With ωB97X-D3(BJ), we obtain for gaseous Rh(CH2CHCH2)3 a molecular dipole moment of 0.42 D. With rev-vdW-DF2, we obtain for an adatom of H on free-standing monolayer GeSe (puckered) (remark: its spin or shape changed in this method; such values missed their lab check) a charge-state transition level (+/-) referenced to the VBM of 0.60 eV, a charge-state transition level (+/-) under the CBM of 0.58 eV and an ε(+1/-1) − E<sub>vac</sub> of -4.11 eV. Calculations on cyclo-CCCH<sub>2</sub>CH<sub>2</sub>CCHCH<sub>2</sub>CH_ads at the Ir(111) surface with r2SCAN+rVV10//rev-vdW-DF2 (remark: the same calculation in rev-vdW-DF2 missed its lab check) yield an E<sub>f</sub> (vs. CH<sub>4</sub>(g), H<sub>2</sub>(g)) of 7.27 eV. Calculations on CH<sub>3</sub>NCH* → CH<sub>2</sub>NCH* + H* on Ru/Si-terminated RuSi(110) with the CsCl structure with RPBE//rev-vdW-DF2 (remark: not checked against measurements) yield a reaction energy at infinite separation of the adsorbed species of 0.88 eV. Calculations on thiophene adsorbed on bare β-Mo2N(001) (adsorbed as the whole molecule, 0.69 per square nanometre) with r2SCAN+rVV10 (remark: this method missed its lab check; the surface is metastable, as it has a lower form) yield an adsorption energy, defined as E(adsorbate/surface) − E(surface) − E(free adsorbate) of -2.92 eV. With ωB97M-V/SMD//B3LYP-D4 with 12 explicit outer waters, we obtain for the 2-electron reduction of [SnCl<sub>3</sub>(H<sub>2</sub>O)<sub>3</sub>]⁺ to [SnCl<sub>3</sub>]⁻ and 3 H<sub>2</sub>O in aqueous solution (remark: the method's mean absolute error on like measurements is 0.19 V) a standard potential E° vs. SHE of 0.04 V. With HSE06, we obtain for a potassium-on-silicon substitution (K<sub>Si</sub>) in sinoite (Si<sub>2</sub>ON<sub>2</sub>) a highest stable charge state of 2 e and a lowest stable defect charge state of -3 e. Calculations on Hf<sub>0.5</sub>Zr<sub>0.5</sub>O<sub>2</sub>:Ti (6.25 cat%) in the monoclinic P21/c phase (in-plane cell vectors of the polar phase's (001) plane scaled by +3% biaxial strain, own orientation of lowest energy, one special quasi-random Hf<sub>15</sub>Zr<sub>15</sub>Ti<sub>2</sub>O<sub>64</sub> cell) with HSE06 on r2SCAN+rVV10 geometries (remark: not checked against measurements) yield a theoretical energy gap (counting any defect levels) of 4.68 eV.